DFT results

Sn₂Au₂CuAg (110) surface [Cmme], film thickness 5.3 Å by vdW-DF-C09 → average DOS within approximately ±0.2 eV of the Fermi level 0.393 states/eV per atom
Ti3NbRu4 [P4/mmm], (110) surface, 8.7 Å film by PBEsol → average DOS within approximately ±0.2 eV of the Fermi level 0.714 states/eV per atom
Cu₅Au (010) surface [Cmmm], film thickness 11.0 Å by HSE06 (remark: doubtful) → average DOS within approximately ±0.2 eV of the Fermi level 0.212 states/eV per atom
Al₃ZnMg₃ (101̄1) surface [P6₃/m], film thickness 7.7 Å by AM05 → average DOS within approximately ±0.2 eV of the Fermi level 0.418 states/eV per atom
Ca2RuRhO6 [C2/m] by r2SCAN → average DOS within approximately ±0.2 eV of the Fermi level 0.618 states/eV per atom, maximum spin magnetic moment on a single atom 0.000 Bohr magnetons
ZrHf₂Mg (110) surface [P4mm], film thickness 4.4 Å by HSE06 → average DOS within approximately ±0.2 eV of the Fermi level 0.781 states/eV per atom
MoVAs₄ [Cm] by r2SCAN+SOC → average DOS within approximately ±0.2 eV of the Fermi level 0.497 states/eV per atom
Mg4La2AuAg [Amm2] by TM → average DOS within approximately ±0.2 eV of the Fermi level 0.637 states/eV per atom
TiV2Ir [Ama2] by r2SCAN → average DOS within approximately ±0.2 eV of the Fermi level 0.717 states/eV per atom
Sn₄Au, (001) film, ~10 Å thick by r2SCAN → average DOS within approximately ±0.2 eV of the Fermi level 0.418 states/eV per atom
BiCuO₃ (100) surface [Pnma], film thickness 13.2 Å by r2SCAN → average DOS within approximately ±0.2 eV of the Fermi level 0.307 states/eV per atom
Al₃Co₄Ta (100) surface [I4/mmm], film thickness 10.2 Å by HSE12 → average DOS within approximately ±0.2 eV of the Fermi level 0.236 states/eV per atom, spin polarization around the Fermi energy 1.96 %, maximum spin magnetic moment on a single atom 1.708 Bohr magnetons
V₂CS (112̄0) surface [R3̄m], film thickness 7.6 Å by HSE06 → average DOS within approximately ±0.2 eV of the Fermi level 0.504 states/eV per atom
VAu3 [P4/nmm], (100) surface, 6.2 Å film by r2SCAN → average DOS within approximately ±0.2 eV of the Fermi level 0.524 states/eV per atom
Sn₃IrLa (100) surface [I4mm], film thickness 9.5 Å by r2SCAN (remark: doubtful) → average DOS within approximately ±0.2 eV of the Fermi level 0.453 states/eV per atom
ZnMg₅ [R32] by HSE06 → average DOS within approximately ±0.2 eV of the Fermi level 0.299 states/eV per atom
Hf₃Ge₂ (101) surface [P4/mbm], film thickness 6.5 Å by HSE06 → average DOS within approximately ±0.2 eV of the Fermi level 0.697 states/eV per atom
Sn₂Ni₃Sb (100) surface [Cmcm], film thickness 5.9 Å by PBEsol (remark: doubtful) → average DOS within approximately ±0.2 eV of the Fermi level 0.480 states/eV per atom
WNb₂TaC₄ [R3m] by HSE06 → average DOS within approximately ±0.2 eV of the Fermi level 0.292 states/eV per atom
PtMnGe (112̄0) surface [P6̄m2], film thickness 8.5 Å by r2SCAN → average DOS within approximately ±0.2 eV of the Fermi level 0.447 states/eV per atom, spin polarization around the Fermi energy -30.71 %, maximum spin magnetic moment on a single atom 4.106 Bohr magnetons
TaMo [C2/m] by HISS → average DOS within approximately ±0.2 eV of the Fermi level 0.509 states/eV per atom
RuHf₂Si₂ (100) surface [P4/mbm], film thickness 9.4 Å by r2SCAN+SOC → average DOS within approximately ±0.2 eV of the Fermi level 0.586 states/eV per atom
Ni6In2SnSb [P-6m2], (11-20) surface, 6.2 Å film by PBEsol → average DOS within approximately ±0.2 eV of the Fermi level 0.719 states/eV per atom
YSc2Te4 [C2/m], (001) surface, 6.4 Å film by r2SCAN → average DOS within approximately ±0.2 eV of the Fermi level 0.502 states/eV per atom